| Crystal | Symmetry | Theory | Density ρ [g/cm³] | Energy above the lowest-energy combination of other phases [meV per atom] |
|---|---|---|---|---|
| aluminium vanadate | Cmcm, no. 63 | r²SCAN+U | 3.65 | 21 |